First-principles data

| Crystal | Space group | Method | Result |
|---|---|---|---|
| CoRu$_3$ | Cmmm | r²SCAN+DMFT at 600 K with a fixed double counting | resistivity's change with a tenth of the assumed scattering rate 85 % |
| TaVC$_2$ | R$\bar{3}$m | DFT-PBEsol | logarithmic mean energy of the phonons that couple 23.3 meV; London penetration depth without defects 48 nm; coherence length without defects 52 nm; spread of the superconducting gap over the Fermi surface 81 % |